Computed values

r2SCAN run on SrZn4Ge2 (Cmmm) finished: net magnetization = 0.00 μB per atom
r2SCAN run on hexagonal Ca3 O4 Zn1 (21-30) (P63mc, No. 186) finished: E_surf = 0.54 J m⁻²
strained cells' stresses (r²SCAN+rVV10) run on monoclinic Cu2 Se3 Si1 (Cc, No. 9) finished: longitudinal elastic constant supplied to AMSET = 117 GPa
the bands' velocities (r²SCAN, with PBEsol's spin-orbit correction) run on rock-salt ScSb (Fm-3m) finished: unscreened plasma frequency ωp from the r²SCAN functional = 2.58 eV
anisotropic Eliashberg theory in r²SCAN run on L12 LaPd3 (Pm-3m) finished: anisotropic Eliashberg Tc (r2SCAN, with any spin-orbit correction) = 0.0 K
r2SCAN run on Pb2ZrTiO6 (R3), (02-21) surface finished: E_surf = 0.94 J m⁻²
r2SCAN run on hexagonal C1 Re2 (P63/mmc, No. 194) finished: net magnetization = 0.00 μB per atom
r2SCAN run on rhombohedral In8 Li1 Pd6 (11-20) (R-3, No. 148) finished: E_vac − EF = 4.01 eV
r2SCAN run on orthorhombic As1 S2 Sc3 (Immm, No. 71) finished: r2SCAN London penetration depth λL in the clean limit, including any SOC correction = 44 nm, coherence length ξ of the defect-free superconductor from r2SCAN, with any correction for spin-orbit interaction = 1039 nm, electron–phonon coupling constant times mean square phonon energy (r2SCAN, including any spin–orbit correction) = 242 meV², logarithmic average phonon frequency ω_log in r2SCAN, including any spin-orbit correction = 21.4 meV, defect-free depairing current density jdp = 4.9 MA/cm²
r2SCAN run on tetragonal Mg4 Na1 Sn2 (P42/mnm, No. 136) finished: net magnetization = 0.00 μB per atom
r2SCAN run on monoclinic Ir1 Ni5 (C2/m, No. 12) finished: volume per atom = 11.3 A^3/atom
PBEsol, from the optical spectrum run on Sr4PtCu3 (Pmm2), wavelength: 633, thickness: 10 finished: ħω_p (Drude) = 3.50 eV